{"formula": "cryolite-type sodium hexafluoroscandate", "case": "Se on the F site (site 1 of 3), substituted fraction x = 1/24", "xc": "vdW-DF2", "remark": "doubtful: it includes the strain energy of another functional's geometry", "energy of substitution [eV]": 6.53}
{"formula": "MgZn3S2Se2", "sg": "P3m1", "case": "Ga substituting for Zn (site 4 of 6), 1 in 18", "xc": "MACE-MPA-0 (machine-learned potential)", "energy of substitution [eV]": 0.52}
{"formula": "InGaAl2O6", "sg": "R3m", "case": "Pb on the In site, substituted fraction x = 1/4", "xc": "PBEsol", "remark": "doubtful: it includes the strain energy of another functional's geometry", "energy of substitution [eV]": 2.99}
{"formula": "L12 Pt3In", "sg": "Pm-3m", "case": "Rh substituting for In, 1 in 8", "xc": "MACE-MPA-0 (machine-learned potential)", "energy of substitution [eV]": 1.84}